DFT results

According to r2SCAN ΔSCF energy and orbital transition dipole, with a fixed refractive index, hexagonal boron nitride containing substitutional carbon at B(-1,0), B(1,2), N(0,1) and N(1,1), oxygen at N(-1,1) and beryllium at B(-1,1) under a strain of (+1%, 0%) has a radiative lifetime of 8.05 ns.

At the ΔSCF r2SCAN with transition dipole from the orbitals level, NV (charge state −1, cap = Ge, back = C) in zinc-blende SiC with strain components (−2%, −2%, +1.6%) shows a radiative lifetime of 29.8 ns.